Calculated properties

vdW-DF predicts that rhombohedral WNbCN [R3m] has a density of states within about 0.2 eV of the Fermi energy of 0.376 states/eV per atom and an average band velocity magnitude at EF of 5.704 10⁵ m/s.
DFT (LDA) predicts that tetragonal niobium monohydride (NbH) [I4/mmm] has a density of states within about 0.2 eV of the Fermi energy of 0.539 states/eV per atom and an average band velocity magnitude at EF of 4.751 10⁵ m/s.